Calculations on La₃Hf₂ScGa₆ (space group Cmmm, no. 65) with r2SCAN yield a ΔHf of -0.53 eV/atom. With rVV10, we obtain for WMoSe₂S₂ (space group P1, no. 1) a ΔHf of -0.73 eV/atom. With r²SCAN+D3(BJ), we obtain for Ba2AsPS6 (space group R3) a ΔHf of -1.30 eV/atom. Calculations on BeMg₃Te₄ (space group I4̄2m, no. 121) with MS-B86bl yield a ΔHf of -0.78 eV/atom. Calculations on ScMg₂Sb (space group P4/mmm, no. 123) with PET-OMAD-S (machine-learned potential) yield a ΔHf of -0.42 eV/atom. With r²SCAN+D3(BJ), we obtain for Bi2Sb2S3Se3 (space group R3m) a ΔHf of -0.35 eV/atom. Calculations on Sr₂HfZrP₄ (space group P2/m, no. 10) with r2SCAN yield a ΔHf of -1.42 eV/atom. Calculations on GeO2 (space group Pna21) with LDA yield a ΔHf of -1.88 eV/atom. Experimentally, GeO2 (phase not stated) has a formation enthalpy of -535 kJ/mol, or -1.85 eV/atom.